CoRh<sub>3</sub>Si<sub>8</sub> (Pm-3m, cubic)
functional: MS-B86bl
density of states within about 0.4 eV of the Fermi level: 0.310 states/eV per atom

In<sub>2</sub>AlNP<sub>2</sub> (P3m1, trigonal)
functional: PBEsol
volume: 20.1 Å³ per atom

B<sub>2</sub>S<sub>3</sub> (Cmc2<sub>1</sub>, orthorhombic), +1% uniaxial deformation along [100]
functional: HSE06
calculated smallest direct gap: 3.073 eV

YScO<sub>3</sub> (P2<sub>1</sub>/m, monoclinic)
functional: PBEsol
remark: doubtful
mean lattice thermal conductivity at 300 K: 5.410 W/(m K)
mean lattice thermal conductivity at 300 K with a single isotope of each element: 5.411 W/(m K)
experimental value: YScO3 (cubic sesquioxide, Ia-3): thermal conductivity 4.1 W/(m K) (single crystal, undoped)